Simulation summary

At the rev-vdW-DF2 level, CH3N(CH)CH2 on the Al/Rh-terminated (110) surface of RhAl shows a shortest bond from adsorbate C to surface Rh of 2.00 Å and a longest C-N bond length within the adsorbate of 1.48 Å. According to rev-vdW-DF2, adsorbed COH on Rh(211) has a shortest bond from adsorbate C to surface Rh of 1.98 Å, a C-O bond length within the adsorbate of 1.34 Å and a O-H bond length within the adsorbate of 0.98 Å. At the rev-vdW-DF2 level, CNH adsorbate on Si-terminated RhSi(011) with the MnP structure (lattice axes b < a < c) shows a shortest bond from adsorbate C to surface Rh of 2.01 Å, a shortest bond from adsorbate C to surface Si of 2.40 Å, a shortest bond from adsorbate N to surface Si of 1.89 Å, a C-N bond length within the adsorbate of 1.31 Å and a N-H bond length within the adsorbate of 1.03 Å.